Computed values

When FeAlSi2 (space group Cmcm) (uniaxial strain ∥ [001]: +4.5%, transverse dimensions constant) is calculated with PBEsol, the calculated band gap is 0.00 eV.
We ran r²SCAN on WCrOs (space group Imma) and found that its calculated band gap is 0.00 eV.
When AlSiTaO6 (space group P42nm) is calculated with GW (G0W0 from r2SCAN), the calculated band gap is 4.41 eV.
We ran HSE06+D3 on C8H12P4 (space group P-1) and found that its calculated band gap is 3.25 eV.
We ran HSE06 on SnPb5S6 (space group P2/m) and found that its calculated band gap is 0.51 eV.
We ran HSE06 on Hf2ZnAl (space group Pmmm) and found that its calculated band gap is 0.00 eV.
When body-centered cubic Ar (pressurized to 2 GPa) is calculated with HISS, the calculated band gap is 11.50 eV. Experimentally, Ar (solid) at ambient pressure has a band gap of 14.2 eV (direct).
When ordered Ba2.5Sr0.5Ti2O7 (space group Amm2) (pressurized to 1.5 GPa) is calculated with LAK, the calculated band gap is 2.48 eV.
When InAl5P2As4 (space group Cm) (with the lattice vectors of InAl5P2Sb4) is calculated with HSEsol, the calculated band gap is 1.22 eV.
When C4H4Cl2 (space group P-1) (at 6 GPa) is calculated with HSE06+D3, the calculated band gap is 2.87 eV.
We ran HSE06 on Ca2Sn4BiSb3 (space group Pm) (pressurized to 8 GPa) and found that its calculated band gap is 0.00 eV.
We ran HSE06 on InMoIr2 (space group P4/mmm) (with the lattice vectors of MgMoIr2) and found that its calculated band gap is 0.00 eV.
We ran HSE06 on ordered Ta0.3Nb0.7 (space group C2/m) (-0.5% (010) biaxial strain) and found that its calculated band gap is 0.00 eV.
When CsSe3 (space group P-1) is calculated with r2SCANh, the calculated band gap is 1.51 eV.
We ran mBEEF on In8Pb3 (space group C2/m) and found that its calculated band gap is 0.00 eV.
When Au4Sn2BiSb (space group I-4m2) is calculated with HSE06, the calculated band gap is 0.00 eV.